DFT results

HSE06 on r2SCAN geometries predicts that an In atom (with a share of the trapped electrons; neighbours O at 2.12, 2.15, 2.30 and 2.31 Å; nearest metal Zn at 2.66 Å; 1.88 Å from the defect) at an O vacancy holding one H (charge -1; as H on metal; the missing O was bonded to 2 In, 1 Ga and 1 Zn; nearest metals In at 1.9 Å, Ga at 1.9 Å, Zn at 2.0 Å, In at 2.7 Å and Ga at 3.6 Å) in InGaZnO4 quenched into the amorphous state at 270 K ps⁻¹ (remark: such values missed their lab check, which had only other elements; a learned potential made the glass; it may ionize in a larger cell; metals trap two of the electrons, and in HSE06 such forms are almost never as stable as charge +1) has a quadrupole coupling C_Q of ¹¹⁵In of -389 MHz and a field-gradient asymmetry η of 0.39.